crystal, space group, case, method, remark, result
zinc-blende Si₀.₅Ge₀.₅, -, "zinc dopant on a silicon site, 1 in 27", DFT-HSE06, doubtful, net magnetic moment of the simulation cell (spin only) 2 Bohr magnetons
tetragonal Li₂BaTiO₄, I4̄2m, "neutral titanium vacancy defect, 32-atom cell", PBEsol+U, -, net magnetic moment of the simulation cell (spin only) 4 Bohr magnetons; highest spin magnetic moment among all atomic sites 0.594 Bohr magnetons
alpha-Si₃N₄, -, "rhenium dopant on a silicon site (site 1 of 2), 1 in 12", r2SCAN+D3(BJ)-ATM, -, net magnetic moment of the simulation cell (spin only) 1 Bohr magnetons; highest spin magnetic moment among all atomic sites 0.390 Bohr magnetons
MoO₃-II, -, "ruthenium dopant on a molybdenum site, 1 in 8", r2SCAN+rVV10, -, net magnetic moment of the simulation cell (spin only) 2 Bohr magnetons
rhombohedral CdAl₄As₄S, R3m, "germanium dopant on an aluminum site (site 3 of 4), 1 in 16", DFT-r2SCAN, "doubtful: the moment doesn't fit the electron count, so bands are partly filled on this k-mesh", net magnetic moment of the simulation cell (spin only) 0.625 Bohr magnetons; highest spin magnetic moment among all atomic sites 0.107 Bohr magnetons
rhombohedral Fr₂HCl, R3̄m, "barium dopant on a francium site, 1 in 14", DFT (LDA), doubtful, net magnetic moment of the simulation cell (spin only) 0.015 Bohr magnetons; highest spin magnetic moment among all atomic sites 0.000 Bohr magnetons
rhombohedral ordered In₀.₅Ga₀.₅P, R3m, "neutral antisite phosphorus on the indium sublattice (site 1 of 4), 48-atom cell", DFT-r2SCAN, -, net magnetic moment of the simulation cell (spin only) 0.000 Bohr magnetons; highest spin magnetic moment among all atomic sites 0.000 Bohr magnetons
orthorhombic ordered In₀.₂₅Al₀.₇₅P₀.₇₅As₀.₂₅, Pmm2, "neutral aluminum vacancy defect (site 3 of 3), 32-atom cell", DFT-r2SCAN, "doubtful: the moment doesn't fit the electron count, so bands are partly filled on this k-mesh", net magnetic moment of the simulation cell (spin only) 1.667 Bohr magnetons; highest spin magnetic moment among all atomic sites 0.386 Bohr magnetons
zinc-blende BN, -, "neutral interstitial nitrogen, 54-atom cell", DFT-PBEsol, -, net magnetic moment of the simulation cell (spin only) 1.001 Bohr magnetons; highest spin magnetic moment among all atomic sites 0.272 Bohr magnetons
Cs2GeAs2, Ibam, "Ba substituting for Cs, 12.5% Ba", DFT-r2SCAN, -, net magnetic moment of the simulation cell (spin only) 1 Bohr magnetons; highest spin magnetic moment among all atomic sites 0.094 Bohr magnetons
cubic Li₂PtH₆, Fm3̄m, "gallium dopant on a platinum site, 1 in 8", DFT-r2SCAN, -, net magnetic moment of the simulation cell (spin only) 1 Bohr magnetons; highest spin magnetic moment among all atomic sites 0.117 Bohr magnetons
tetragonal ordered Sr₀.₅Ca₀.₅CrO₄, I4̄m2, "neutral chromium vacancy defect (site 1 of 2), 36-atom cell", DFT-r2SCAN, -, net magnetic moment of the simulation cell (spin only) 6 Bohr magnetons; highest spin magnetic moment among all atomic sites 1.403 Bohr magnetons
orthorhombic Zn₂₅Fe₂Se₂₇, Imm2, close pair, DFT-PBEsol, -, net magnetic moment of the simulation cell (spin only) 8 Bohr magnetons; highest spin magnetic moment among all atomic sites 3.230 Bohr magnetons
Co4InO8, F-43m, "Ir substituting for Co, 1 in 8", DFT-HSE06, -, net magnetic moment of the simulation cell (spin only) 1.999 Bohr magnetons; highest spin magnetic moment among all atomic sites 0.953 Bohr magnetons
monoclinic TiVCl₆, C2/m, "cadmium dopant on a vanadium site, 1 in 4", rVV10, -, net magnetic moment of the simulation cell (spin only) 3 Bohr magnetons; highest spin magnetic moment among all atomic sites 2.072 Bohr magnetons
cubic Fr₂AgGaF₆, Fm3̄m, "neutral fluorine vacancy defect, 30-atom cell", DFT-r2SCAN, -, net magnetic moment of the simulation cell (spin only) 0.926 Bohr magnetons; highest spin magnetic moment among all atomic sites 0.245 Bohr magnetons
rhombohedral GaS, R3̄m, "chromium dopant on a sulfur site, 12.5% Cr", optPBE-vdW, -, net magnetic moment of the simulation cell (spin only) 4 Bohr magnetons; highest spin magnetic moment among all atomic sites 3.627 Bohr magnetons
monoclinic ordered Ga₀.₆₂₅Al₀.₃₇₅Sb, Cm, "neutral antisite antimony on the gallium sublattice (site 3 of 5), 48-atom cell", r2SCAN+D4, doubtful, net magnetic moment of the simulation cell (spin only) 0.179 Bohr magnetons; highest spin magnetic moment among all atomic sites 0.020 Bohr magnetons
cubic Mn₂CoAl, F4̄3m, "hafnium dopant on a manganese site (next to 4 Co and 4 Mn), 1 in 16", DFT-PBEsol, doubtful, net magnetic moment of the simulation cell (spin only) 13.09 Bohr magnetons; highest spin magnetic moment among all atomic sites 2.490 Bohr magnetons
monoclinic Ca₅MnSe₆, C2/m, "bromine dopant on a selenium site (site 2 of 2), 1 in 18", DFT (LDA), -, net magnetic moment of the simulation cell (spin only) 14 Bohr magnetons; highest spin magnetic moment among all atomic sites 4.649 Bohr magnetons
orthorhombic Zn₃V₂O₈, Cmce, "cobalt dopant on a zinc site (site 1 of 2), 1 in 6", mBJ, -, net magnetic moment of the simulation cell (spin only) 3 Bohr magnetons; highest spin magnetic moment among all atomic sites 2.773 Bohr magnetons
monoclinic KNbO₃, Pm, "hafnium dopant on a potassium site, 1 in 6", DFT-r2SCAN, "doubtful: the moment doesn't fit the electron count, so bands are partly filled on this k-mesh", net magnetic moment of the simulation cell (spin only) 0.672 Bohr magnetons; highest spin magnetic moment among all atomic sites 0.072 Bohr magnetons
CrVO4-type PVO4, Cmcm, "neutral V vacancy, 36-atom cell", r2SCAN+D3(BJ)-ATM, not the ground state, net magnetic moment of the simulation cell (spin only) 7 Bohr magnetons; highest spin magnetic moment among all atomic sites 1.626 Bohr magnetons
trigonal Mo₇CrN₈, P3m1, "bismuth dopant on a molybdenum site (site 3 of 3), 1 in 14", HSE12, -, net magnetic moment of the simulation cell (spin only) 3.449 Bohr magnetons; highest spin magnetic moment among all atomic sites 2.465 Bohr magnetons
RbK2Mn2F7, I4/mmm, "Ga substituting for Mn, 1 in 4", DFT-r2SCAN, not the ground state; doubtful, net magnetic moment of the simulation cell (spin only) 14 Bohr magnetons
orthorhombic Cs₄HBr₃, Cmmm, "tellurium dopant on a bromine site (site 1 of 2), 8.33% Te", SOGGA, -, net magnetic moment of the simulation cell (spin only) 1 Bohr magnetons; highest spin magnetic moment among all atomic sites 0.347 Bohr magnetons
matlockite-type BaFI, -, "neutral iodine vacancy defect, 24-atom cell", vdW-DF2, doubtful, net magnetic moment of the simulation cell (spin only) 0.054 Bohr magnetons; highest spin magnetic moment among all atomic sites 0.006 Bohr magnetons
ilmenite-type ZnSnO₃, -, "scandium dopant on a tin site, 12.5% Sc", r2SCAN+rVV10, -, net magnetic moment of the simulation cell (spin only) 1 Bohr magnetons; highest spin magnetic moment among all atomic sites 0.105 Bohr magnetons
ZnMn2SnO6, R3, "P substituting for O (3-fold site), 1 in 24", r2SCAN+rVV10, -, net magnetic moment of the simulation cell (spin only) 31 Bohr magnetons; highest spin magnetic moment among all atomic sites 4.101 Bohr magnetons
Ba2TiSe4, P21/m, "neutral Se vacancy (site 2 of 3), 28-atom cell", r2SCAN+D3(BJ)-ATM, -, net magnetic moment of the simulation cell (spin only) 2 Bohr magnetons; highest spin magnetic moment among all atomic sites 1.141 Bohr magnetons
trigonal Hf₂ZrSnSe₈, P3m1, "bromine dopant on a selenium site (site 3 of 8), 1 in 24", rVV10, doubtful, net magnetic moment of the simulation cell (spin only) 0.432 Bohr magnetons; highest spin magnetic moment among all atomic sites 0.066 Bohr magnetons
monoclinic SrVO₃, P2₁/m, "antimony dopant on a vanadium site, 1 in 6", DFT-r2SCAN, -, net magnetic moment of the simulation cell (spin only) 4 Bohr magnetons; highest spin magnetic moment among all atomic sites 0.753 Bohr magnetons